Calculated properties

## CdZn2In2O6 [#160], +1.5% biaxial strain in the (11-20) plane
DSH results
calculated smallest direct gap: 2.853 eV

## Hf2O [#164]
PBEsol+SOC results
calculated electronic band gap: 0.00 eV

## LiBaScAs2 [#119]
r2SCAN meta-GGA results
direction-averaged hole mass m_h (harmonic mean): 0.628 m_0

## ZrTi3N4O2 [#38]
r2SCAN meta-GGA results
remark: doubtful
direction-averaged hole mass m_h (harmonic mean): 0.529 m_0

## Cs2PbF6 [#164], at 6 GPa
PET-MAD-S 1.6 (machine-learned potential) results
average volume per atom: 17.0 A^3/atom

## La2Ni3Ga [#187]
r2SCAN meta-GGA results
basal-plane ρ_e-ph at 300 K: 48.42 uOhm cm
e-ph resistivity at 300 K (I ∥ c): 73.83 uOhm cm
electron-phonon coupling constant λ: 0.536
electronic mean free path at T = 300 K: 4.219 nm

## MgZr3 [#139], +1.5% biaxial strain in the (001) plane, other dimensions held
DFT (PBEsol) results
remark: without LO-TO splitting
ω_max(Γ): 257 1/cm

## AgAuCdSiS4 [#82]
r2SCAN meta-GGA results
conduction-band effective mass: 0.18 m_0

## Co2N [#58], +1.8% shear strain between [001] and [100]
MS-PBEl results
density of states within about 0.2 eV of the Fermi energy: 0.750 states/eV per atom
strain energy per atom: 1.014 meV per atom
shear stress σ_s: 1.999 GPa

## Zr3RhIn3Ge2 [#189]
DFT-LDA results
remark: doubtful: it includes the strain energy of another functional's geometry
ΔE_f: -0.51 eV atom⁻¹

## Au6LiAg [Cmmm], -0.75% uniaxial strain along [010]
MACE-MPA-0 (machine-learned potential) results
strain energy per atom: 0.135 meV per atom
stress along the uniaxial loading direction (positive for tension): -0.323 GPa

## AgSn2 [#225], +1.6% biaxial strain in the (111) plane
PET-OMAD-S (machine-learned potential) results
strain energy per atom: -0.597 meV per atom
average in-plane normal stress (+ tensile, − compressive): 0.148 GPa

## Ag2CO3 [#11], +0.75% shear strain between [001] and [010]
r2SCAN meta-GGA results
average nearest-neighbor distance: 1.597 Å
d_min(C–first shell): 1.283 Å
distance from C to its farthest first-shell neighbor: 1.296 Å

## InSe [I4/mmm]
r²SCAN+D3(BJ) results
ΔE_f: -0.62 eV atom⁻¹
expt.: InSe (phase not stated): formation enthalpy = -118 kJ/mol (powder, 298.15 K, uncertainty 13 kJ/mol, auxiliary data not documented, oxygen combustion calorimetry)

## chalcopyrite LiInTe2, +1.6% biaxial strain in the (110) plane
r2SCAN meta-GGA results
static k value: 9.2
expt.: unstrained LiInTe2 (tetragonal, I-42d): static permittivity = 7.9

## SrRuRhP2 [#119]
HSE03 results
average volume per atom: 18.3 A^3/atom

## Sc2PtO2 [#139]
r2SCAN meta-GGA results
remark: doubtful
density of states within about 0.2 eV of the Fermi energy: 0.035 states/eV per atom

## Y3SbSe2 [#71], on the lattice of Y3SbTe2
r2SCAN meta-GGA results
lowest zone-center optical phonon frequency (negative if imaginary): 51.88 1/cm

## Hg4CdSe2Te3 [Imm2]
PET-OMat-S (machine-learned potential) results
average volume per atom: 34.3 A^3/atom

## Mo4AlSiN2 [#187]
HSE06 hybrid DFT results
density of states within about 0.2 eV of the Fermi energy: 0.579 states/eV per atom

## rhombohedral MoS2, +3% uniaxial strain along [0001]
GFN1-xTB (tight binding) results
remark: doubtful: it relaxed to a cell whose proportions differ from the given one's by over 8%
strain energy per atom: 3.066 meV per atom
stress along the uniaxial loading direction (positive for tension): 1.685 GPa

## CoPt2Pd2 [I4mm]
DFT (PBEsol) results
remark: without LO-TO splitting
ω_max(Γ): 251 1/cm

## SiGe2 [#20]
r2SCAN meta-GGA results
volumetric mass density: 4.805 g/cm³
average nearest-neighbor distance: 2.429 Å
length of lattice vector a: 8.272 Å
unit-cell edge length b: 8.296 Å
c lattice constant: 6.983 Å
average distance between Ge and its 4 nearest neighbours: 2.459 Å

## CdSnSe2 [#123]
HSEsol results
density of states within about 0.2 eV of the Fermi energy: 0.146 states/eV per atom

## HfRu2B2 [#139], at 12 GPa
WC results
density of states within about 0.2 eV of the Fermi energy: 0.582 states/eV per atom

## CaMg2WO6 [#146]
vdW-DF2 results
highest zone-center phonon frequency of the computed cell: 737.0 1/cm

## BaAgInGa2 [#44]
MACE-MPA-0 (machine-learned potential) results
average volume per atom: 25.4 A^3/atom

## ZrSnO4 [#119], +0.8% biaxial strain in the (001) plane
rigid-ion Morse (force field) results
average volume per atom: 13.9 A^3/atom

## K2ZnGeCl6 [R3]
r2SCAN meta-GGA results
remark: doubtful: two programs disagree under PBEsol
average volume per atom: 31.8 A^3/atom

## Ag3Tl3TeSe5 [Cm]
r2SCAN meta-GGA results
average distance between Se and its 6 nearest neighbours: 2.879 Å
average distance between Te and its 6 nearest neighbours: 2.985 Å

## Be6S5O [#157]
DFT (PBEsol) results
direction-averaged hole mass m_h (harmonic mean): 0.579 m_0
highest zone-center phonon frequency of the computed cell: 677.3 1/cm
ΔH_mix relative to BeO (P63mc) and BeS (P63mc): 90.08 meV per atom
Voigt–Reuss–Hill shear modulus: 72.46 GPa
polycrystalline Young's modulus (Hill): 177.9 GPa
polycrystalline Poisson's ratio ν (Hill average): 0.228

## HfV3N4 [#25], on the lattice of HfNb3N4
MS0 results
magnetic moment: 0.37 μB per atom